Hf-Nb-Mo compound HfNb2Mo (F-43m), (110) surface
functional: r²SCAN
surface energy σ: 2.15 J/m2

Gd-Os compound Gd2Os (P2_1/m), (100) surface
functional: r²SCAN+rVV10
remark: perhaps lowered by a distortion
surface energy σ: 1.18 J/m2

Zn3TeSe2(22-1) (Cc)
functional: r²SCAN+rVV10
surface energy σ: 0.63 J/m2

HoCo4Ni (P-6m2), (10-10) surface
functional: r²SCAN
surface energy σ: 1.98 J/m2

sodium niobium oxide NaNbO2 (P6_3/mmc), (10-10) surface
functional: r²SCAN
surface energy σ: 1.62 J/m2

zinc manganese selenide ZnMn2Se4 (Fd-3m), (100) surface
functional: r²SCAN
surface energy σ: 0.45 J/m2

Hf-Mo-Zn compound Hf3MoZn2 (Cmmm), (021) surface
functional: r²SCAN
surface energy σ: 2.05 J/m2

calcium zinc oxide Ca5ZnO6 (C2/m), (10-1) surface
functional: r²SCAN
surface energy σ: 0.74 J/m2

Ti3SnC (Cmcm), (010) surface
functional: r²SCAN
surface energy σ: 1.73 J/m2

Sr2PdSn6 (Cmce), (203) surface
functional: GGA-PBEsol
surface energy σ: 0.77 J/m2

yttrium aluminum selenide Y4AlSe3 (Pm-3m), (100) surface
functional: r²SCAN
surface energy σ: 0.67 J/m2

antifluorite Na2O(111)
functional: r²SCAN+rVV10
surface energy σ: 0.49 J/m2